Simulation summary

crystal  symmetry  case  theory  remark  top optical phonon [cm⁻¹]
NaSrAs  F-43m  -  PET-OMAD-S (machine-learned potential)  without LO-TO splitting  157
ordered Cs0.5Rb1.5S  #115  -  PBEsol  without LO-TO splitting  178
Hf4 Rh1 Zn1  #123  (001)-plane biaxial strain: +3%, cell clamped out of plane  MACE-MPA-0 (machine-learned potential)  without LO-TO splitting  143
N1 Zr2  #141  biaxial ε∥ = +4.5%, (001) plane  r2SCAN  without LO-TO splitting  546
Ca1 Mg1 O8 S2  #148  -  PBEsol  without LO-TO splitting  1155
Hg4 Mg1 Se4 Te2 Zn1  #8  at 8 GPa  PBEsol  without LO-TO splitting  354
PdCuAsO  P4/nmm  -  PBEsol  without LO-TO splitting  516
C3 Ge1 Pb1  #166  -  rev-vdW-DF2  without LO-TO splitting  1060
Cu1 La1 O3  #167  +1.2% [11-20] uniaxial strain  r2SCAN  without LO-TO splitting  588
CuAu-ordered copper aluminum selenide  -  +1.6% [110] uniaxial strain, lateral dimensions fixed  r2SCAN+D3(BJ)  without LO-TO splitting  375
Mg1 N2 Zr1  #166  at 10 GPa  r2SCAN  without LO-TO splitting  675
Al1 V3  #123  biaxial ε∥ = -2.4%, (100) plane  MACE-MPA-0 (machine-learned potential)  without LO-TO splitting  305